{"formula": "ScInSnF6", "sg": "P3", "case": "nanosheet, layer count 2", "xc": "rVV10", "theoretical band gap [eV]": 2.33}
{"formula": "nickel monoboride", "sg": "I4_1/amd", "case": "(110) surface, 4.1 Å thick layer", "xc": "HSEsol", "theoretical band gap [eV]": 0.00, "experiment": "bulk NiB (Cmcm): band gap 0 eV (metallic, no gap)"}
{"formula": "Pb2CdSeTe2", "sg": "C2/m", "case": "(100) surface, 13.0 Å thick layer", "xc": "r²SCAN", "theoretical band gap [eV]": 1.14}
{"formula": "TaRh", "sg": "P4/mmm", "case": "(101) surface, 18.2 Å film", "xc": "GGA-PBEsol", "theoretical band gap [eV]": 0.00, "experiment": "bulk TaRh (phase not stated): band gap 0 eV (a metal, no gap)"}
{"formula": "Nb5Ru3", "sg": "P4/mmm", "case": "(110) surface, 11.2 Å thick layer", "xc": "HSE", "theoretical band gap [eV]": 0.00}
{"formula": "Ti4Bi3Sb", "sg": "R3", "xc": "HSE", "theoretical band gap [eV]": 0.00}
{"formula": "InAuZrTe3", "case": "(010) thin film, slab thickness of about 8 Å, surface indexed in the ordered cell", "xc": "HSE", "remark": "doubtful", "theoretical band gap [eV]": 0.22}
{"formula": "TiMoSn", "sg": "I4/mmm", "case": "(110) surface, 4.4 Å thick layer", "xc": "HSE", "theoretical band gap [eV]": 0.00}